Calculated properties

At the r2SCAN level, hexagonal Y3InN2 in P63/mmc shows a formation energy of -1.47 eV/atom. At the r2SCAN+rVV10 level, tetragonal SrPb4Se5 in P4/mmm shows a formation energy of -1.01 eV/atom. At the HSE06+D3 level, monoclinic (NF3)(CF4) in Pc shows a formation energy of -1.34 eV/atom. At the r2SCAN+rVV10 level, trigonal Mg2As2Te2S3 in P-3m1 shows a formation energy of -0.73 eV/atom.